Simulation summary

Crystal	Space group	System	Method	Remark	Result	measured
SrBiO3	C2/c	substitutional Pb impurity at the Bi site (Pb_{Bi}) (site 2 of 2), 1 out of 8	vdW-DF-cx	doubtful: it includes the strain energy of another functional's geometry	substitution energy E_sub 0.67 eV	-
WPt4Cu3	I4/mmm	(100)-oriented surface, 3.9-Å-thick slab	BEEF-vdW	-	electron work function 5.31 eV	-
KNa2Ag3P2	R-3m	-	HISS	-	computed largest spacing between adjacent energy levels near the Fermi level 1.317 eV; computed E_LUMO − E_HOMO 1.317 eV	-
Hf5ScMn2Ru4	I4/mmm	-	PBEsol	-	density of electronic states g(E) within roughly 0.4 eV on either side of the Fermi level 0.658 states/eV per atom; spin polarisation of the electronic states near the Fermi level -33.70 %; highest spin moment of any atom 0.729 Bohr magnetons; formation energy referenced to the P4/mmm phases of Sc3MnRu2 and Hf3MnRu2 -11.38 meV per atom	-
RbICl	P-1	(100)-oriented surface, 13.7-Å-thick slab	PBEsol	-	specific surface energy 0.16 J m⁻²	-
CaGeO3 perovskite	Pnma	-	HISS	-	computed largest spacing between adjacent energy levels near the Fermi level 5.083 eV; computed E_LUMO − E_HOMO 5.083 eV	-
Zn2SeTe	Pmm2	substitutional As impurity at the Te site (As_{Te}) (site 2 of 2), x_As = 8.33%	HSE06	-	computed largest spacing between adjacent energy levels near the Fermi level 1.471 eV; computed E_LUMO − E_HOMO 0.000 eV	undoped ZnSe0.5Te0.5 (alloy, F-43m): band gap 2.3 eV
L12 TiAl3	Pm-3m	substitutional Ir impurity at the Al site (Ir_{Al}), 1 out of 24	rMS-RPBEl	-	density of electronic states g(E) within roughly 0.4 eV on either side of the Fermi level 0.452 states/eV per atom	-
HfPt3Se5Te3	P3m1	substitutional Sb impurity at the Se site (Sb_{Se}) (site 4 of 5), 1 out of 15	rev-vdW-DF2	-	density of electronic states g(E) within roughly 0.4 eV on either side of the Fermi level 0.305 states/eV per atom	-
Mg2SiO4	Fddd	(001) surface, 5.4 Å film	PBEsol	-	specific surface energy 1.09 J m⁻²	-
Sb4SeTe5	P2/m	-	MACE-MPA-0+D3(BJ) (machine-learned potential)	-	Voigt–Reuss–Hill shear modulus 17.60 GPa; E_VRH 45.32 GPa; VRH Poisson's ratio 0.288	-
Ag2TeI4	I4/m	(100)-oriented surface, 4.0-Å-thick slab	LDA	doubtful: it includes the strain energy of another functional's geometry	specific surface energy 0.27 J m⁻²	-
Li4OBr2	I4/mmm	(100)-oriented surface, 5.8-Å-thick slab	HSE06	-	average nearest-neighbor distance 2.142 Å; distance between the top and bottom atomic planes of the slab 4.037 Å; minimum nearest-neighbour distance 1.853 Å	-
In6P2As3Sb	P-4m2	neutral Sb-on-As antisite (site 2 of 2), 24-atom cell	HSE06	-	computed largest spacing between adjacent energy levels near the Fermi level 0.498 eV; computed E_LUMO − E_HOMO 0.498 eV	-
Ag3AsO4	P-43n	substitutional Hg impurity at the Ag site (Hg_{Ag}), x_Hg = 16.7%	PBEsol	-	density of electronic states g(E) within roughly 0.4 eV on either side of the Fermi level 0.110 states/eV per atom	-
AgAl3	P4/nmm	-	PBEsol	-	computed band-gap energy 0.00 eV	-
Nb2V2N5	Cm	-	PET-MAD-S 1.6 (machine-learned potential)	-	K0 224 GPa	-
Ba3Nb4O12	Im-3m	neutral interstitial H atom (H_{i}), 38-atom simulation cell, with respect to the elemental phases	LDA	doubtful: it includes the strain energy of another functional's geometry	formation enthalpy 0.34 eV	-
PtCuAl2	Fm-3m	-	r2SCAN	-	unit-cell edge length a 6.026 Å	-
La5ZnPb3	P63/mcm	-	PBEsol	-	K0 51 GPa	-
Ca2Rh4Sn3Sb	P-4m2	neutral Rh vacancy defect (Vac_{Rh}) (site 3 of 3), 30-atom simulation cell	r2SCAN	-	density of electronic states g(E) within roughly 0.4 eV on either side of the Fermi level 0.478 states/eV per atom	-
BaPdO3	P63mc	(10-10)-oriented surface, 9.8-Å-thick slab	PBEsol	-	specific surface energy 0.49 J m⁻²	-
LaRu2Ge2	I4/mmm	-	PBEsol+DMFT	-	largest long-lived d-shell local moment in the paramagnetic state 0.053 Bohr magnetons; maximum equal-time d-shell moment 1.468 Bohr magnetons; quasiparticle mass enhancement factor m*/mb 1.093	-
Mg2InBi	Pmmn	(100)-oriented surface, 8.0-Å-thick slab	r2SCAN	-	specific surface energy 0.29 J m⁻²	-
La3LuO6	R-3	substitutional N impurity at the O site (N_{O}) (site 1 of 2), 1 out of 24	r2SCAN+rVV10	-	net magnetic moment of the simulation cell (spin only) 1 Bohr magnetons; highest spin moment of any atom 0.748 Bohr magnetons	-
alpha-cristobalite GeO2	P41212	Pd substituting for Ge, 1 in 8	GW (G₀W₀@r2SCAN)	-	computed largest spacing between adjacent energy levels near the Fermi level 2.616 eV; computed E_LUMO − E_HOMO 2.616 eV	undoped GeO2 (rutile, P42/mnm): band gap 4.68 eV
TiRu2IrCo4	C2/m	substitutional Rh impurity at the Co site (Rh_{Co}) (site 1 of 3), 1 out of 16	HSE06	-	density of electronic states g(E) within roughly 0.4 eV on either side of the Fermi level 0.681 states/eV per atom	-
Bi6Se2S4Te3	Cm	-	GAM	doubtful: it includes the strain energy of another functional's geometry	heat of formation -0.13 eV per atom	-
Ta2Sn3Se10	P-3m1	neutral interstitial Li atom (Li_{i}), 45-atom simulation cell, with respect to the elemental phases	LDA	doubtful: it includes the strain energy of another functional's geometry	formation enthalpy -1.74 eV	-
Zr4CN3	P-3m1	-	r2SCAN	-	density of electronic states g(E) within roughly 0.2 eV on either side of the Fermi level 0.262 states/eV per atom	-
Mg2FeH6	Fm-3m	neutral Fe vacancy, 36-atom cell	LDA	doubtful: the moment doesn't fit the electron count, so bands are partly filled on this k-mesh	net magnetic moment of the simulation cell (spin only) 0.875 Bohr magnetons; highest spin moment of any atom 0.058 Bohr magnetons	-
CsClF2	R-3m	substitutional I impurity at the Cl site (I_{Cl}), 1 out of 8	mBEEF	doubtful: it includes the strain energy of another functional's geometry	substitution energy E_sub -1.01 eV	-